DFT results

Q: What does r2SCAN give for Sn substituting for Bi in RbKAuBi [Ama2] (1 in 8)?
A: The net μ$_{spin}$ per cell is 0.999 μ_B and the largest on-site spin moment is 0.226 μ_B.

Task: estimate the PBEsol+D3 result for a chlorine dopant on a sulfur site (site 7 of 7) in Mg$_3$Pb$_5$S$_7$Se [Cm] (1/21 substitution) (remark: doubtful).
Answer: net μ$_{spin}$ per cell 0.069 μ_B and largest on-site spin moment 0.005 μ_B

Q: What does r²SCAN+rVV10 give for a neutral indium-site vacancy (site 1 of 4) in ordered InP$_{0.75}$Sb$_{0.25}$ [P1] (32-site supercell)?
A: The net μ$_{spin}$ per cell is 1 μ_B and the largest on-site spin moment is 0.172 μ_B.

Task: estimate the rVV10 result for Rh substituting for W in tetragonal WO3 [P4/ncc] (25% Rh) (remark: doubtful: the moment doesn't fit the electron count, so bands are partly filled on this k-mesh).
Answer: net μ$_{spin}$ per cell 2.05 μ_B and largest on-site spin moment 0.813 μ_B

Q: What does optB88-vdW give for Cd substituting for Bi (site 3 of 4) in Bi4Ta2O11 [P-1] (1 in 8)?
A: The net μ$_{spin}$ per cell is 1 μ_B and the largest on-site spin moment is 0.160 μ_B.

Q: What does MVS give for Bi substituting for Te (next to 1 Ag and 2 In) in AgIn4AlTe8 [P-42m] (1 in 16) (remark: doubtful)?
A: The net μ$_{spin}$ per cell is 0.995 μ_B.

Q: What does r²SCAN+rVV10 give for a gold dopant on a copper site in copper(II) tantalate [Imm2] (1/4 substitution)?
A: The net μ$_{spin}$ per cell is 2 μ_B and the largest on-site spin moment is 0.649 μ_B.

Task: estimate the PBEsol result for a gallium dopant on a cobalt site in monoclinic Pb$_2$CoTeO$_6$ [C2/m] (1/4 substitution).
Answer: net μ$_{spin}$ per cell 8.075 μ_B and largest on-site spin moment 2.374 μ_B

Task: estimate the r2SCAN result for a nickel dopant on a molybdenum site in scheelite-type calcium molybdenum oxide [I4$_1$/a] (1/4 substitution).
Answer: net μ$_{spin}$ per cell 4 μ_B and largest on-site spin moment 1.359 μ_B

Task: estimate the SCAN+rVV10 result for a cadmium dopant on a lithium site in lithium lanthanum iron oxide LiLa$_2$FeO$_6$ [R$\bar{3}$] (1/4 substitution) (remark: not the ground state).
Answer: net μ$_{spin}$ per cell 11 μ_B and largest on-site spin moment 2.347 μ_B

Task: estimate the r2SCAN result for Sc substituting for Ca in CaCr2O6 [C2/m] (1 in 4).
Answer: net μ$_{spin}$ per cell 8.999 μ_B and largest on-site spin moment 1.339 μ_B

Q: What does r2SCAN give for Mo substituting for Pt in PtS [P42/mmc] (5% Mo) (remark: doubtful: the cells may differ in a second way, such as a distortion that only some of them made, so their differences needn't come from the stated change)?
A: The net μ$_{spin}$ per cell is 0.007 μ_B and the largest on-site spin moment is 0.010 μ_B.

Task: estimate the r2SCAN result for a neutral aluminum antisite on the arsenic site in ordered In$_{0.5}$Al$_{0.5}$As$_{0.5}$Sb$_{0.5}$ [P3m1] (36-site supercell) (remark: doubtful: the moment doesn't fit the electron count, so bands are partly filled on this k-mesh).
Answer: net μ$_{spin}$ per cell 1.5 μ_B and largest on-site spin moment 0.198 μ_B

Q: What does BEEF-vdW give for a lead dopant on a thallium site in HCuTlSeO$_5$ [P2$_1$/m] (1/4 substitution) (remark: not the ground state)?
A: The net μ$_{spin}$ per cell is 3.001 μ_B and the largest on-site spin moment is 0.566 μ_B.

Task: estimate the vdW-DF2 result for a neutral sulfur-site vacancy (next to 3 In and 1 Mg) in magnesium titanium indium sulfide Mg$_2$TiIn$_3$S$_8$ [R$\bar{3}$m] (28-site supercell).
Answer: net μ$_{spin}$ per cell 1.999 μ_B and largest on-site spin moment 0.742 μ_B

Q: What does r2SCAN give for a neutral chlorine-site vacancy in potassium copper bismuth chloride KCu$_2$BiCl$_6$ [P$\bar{1}$] (30-site supercell)?
A: The net μ$_{spin}$ per cell is 1 μ_B and the largest on-site spin moment is 0.388 μ_B.

Task: estimate the HSE06 result for a neutral silver-site vacancy in calcium gold silver nitride Ca$_4$AuAgN$_2$ [Pm] (32-site supercell) (remark: doubtful).
Answer: net μ$_{spin}$ per cell 0.500 μ_B and largest on-site spin moment 0.013 μ_B

Q: What does PBEsol+SOC give for a cobalt dopant on a platinum site in platinum boride Pt$_2$B [P6$_3$/mmc] (1/16 substitution) (remark: doubtful)?
A: The net μ$_{spin}$ per cell is 1.505 μ_B.

Q: What does PBEsol+D3(BJ) give for a bismuth dopant on a sulfur site in ordered Rb$_{1.5}$K$_{0.5}$S [P$\bar{4}$m2] (1/8 substitution)?
A: The net μ$_{spin}$ per cell is 1.001 μ_B.

Task: estimate the PBEsol+SOC result for a copper dopant on a cadmium site in greenockite (cadmium monosulfide) (1/18 substitution) (remark: doubtful).
Answer: net μ$_{spin}$ per cell 0.311 μ_B, largest on-site spin moment 0.110 μ_B and highest atom-resolved orbital moment m$_L$ in absolute value 0.025 μ_B

Q: What does r²SCAN+rVV10 give for a manganese dopant on a germanium site (site 3 of 3) in triclinic CaGe$_2$O$_5$ (1/8 substitution)?
A: The net μ$_{spin}$ per cell is 3 μ_B and the largest on-site spin moment is 2.401 μ_B.

Q: What does SCAN+rVV10 give for a neutral Fr vacancy in Fr2PtH4 [I4/mmm] (28-atom cell)?
A: The net μ$_{spin}$ per cell is 1 μ_B and the largest on-site spin moment is 0.211 μ_B.

Task: estimate the r²SCAN+rVV10 result for a neutral La vacancy in Ba2La2NiTe2O12 [R-3] (38-atom cell).
Answer: net μ$_{spin}$ per cell 7 μ_B and largest on-site spin moment 1.901 μ_B

Task: estimate the PBEsol result for a cadmium dopant on a copper site in delafossite LaCuO$_2$ [R$\bar{3}$m] (25% Cd-doped).
Answer: net μ$_{spin}$ per cell 1 μ_B and largest on-site spin moment 0.132 μ_B

Task: estimate the LDA result for a neutral H interstitial in NaYO2 [C2/c] (32-atom cell).
Answer: net μ$_{spin}$ per cell 0.938 μ_B and largest on-site spin moment 0.330 μ_B

Task: estimate the HSE06 result for an aluminum dopant on a copper site in spinel GeCu$_2$O$_4$ (1/8 substitution) (remark: doubtful).
Answer: net μ$_{spin}$ per cell 0.500 μ_B and largest on-site spin moment 0.772 μ_B

Q: What does r²SCAN+D3(BJ) give for a beryllium dopant on a tin site in 2H-stannic sulfide [P$\bar{3}$m1] (1/9 substitution) (remark: doubtful: the moment doesn't fit the electron count, so bands are partly filled on this k-mesh)?
A: The net μ$_{spin}$ per cell is 1.479 μ_B and the largest on-site spin moment is 0.185 μ_B.

Task: estimate the r²SCAN+D3(BJ) result for a chlorine dopant on an oxygen site (4-fold site) in magnesium bismuth vanadium oxide Mg$_2$BiVO$_6$ [Cmcm] (1/24 substitution).
Answer: net μ$_{spin}$ per cell 1 μ_B and largest on-site spin moment 0.378 μ_B

Q: What does PBEsol give for a neutral Sc vacancy (site 2 of 2) in LiSc2TaO6 [R3] (70-atom cell)?
A: The net μ$_{spin}$ per cell is 3 μ_B and the largest on-site spin moment is 0.551 μ_B.

Task: estimate the PBEsol result for a zirconium dopant on a scandium site (next to 5 Cl and 1 Co) in scandium cobalt chloride Sc$_7$CoCl$_{12}$ [R$\bar{3}$] (1/14 substitution).
Answer: net μ$_{spin}$ per cell 1 μ_B and largest on-site spin moment 0.355 μ_B

Q: What does PBEsol+SOC give for a silver dopant on a silicon site in silicon(IV) oxide [Im$\bar{3}$m] (1/8 substitution)?
A: The net μ$_{spin}$ per cell is 1.005 μ_B, the largest on-site spin moment is 0.320 μ_B and the highest atom-resolved orbital moment m$_L$ in absolute value is 0.059 μ_B.

Q: What does r2SCAN give for a vanadium dopant on a zinc site in ilmenite-type zinc tin trioxide (12.5% V-doped)?
A: The net μ$_{spin}$ per cell is 2.918 μ_B and the largest on-site spin moment is 2.238 μ_B.